Computed values

With SevenNet-l3i5 (machine-learned potential), we obtain for MnFe8Ni3 (space group Pmmm) a cell volume per atom of 11.5 Å3/atom.